First-principles data

α-aluminum(III) oxide, complex formed by germanium substituting for aluminum and an aluminum vacancy, charge 0, spin 1, about C1 symmetry, nucleus: Al with 6 O at 1.82 to 1.99 Å, 1.94 Å from the atom with the most spin / DD-PBE0 on HSE06 geometries (remark: the ground state is unsure; the isotropic part lacks core polarization) / isotropic hyperfine parameter a for ²⁷Al: -11.6 MHz / ²⁷Al anisotropic hyperfine constant b (A∥ = a + 2b): 0.68 MHz
wurtzite AlN in P63mc, N on Al's site, charge -3, spin 1/2, about C1 symmetry, nucleus: Al with 4 N at 1.81 to 1.90 Å, 2.33 Å from the atom with the most spin / PBEsol on HSE06 geometries (remark: the isotropic part lacks core polarization) / isotropic hyperfine parameter a for ²⁷Al: 7.07 MHz / ²⁷Al anisotropic hyperfine constant b (A∥ = a + 2b): 1.96 MHz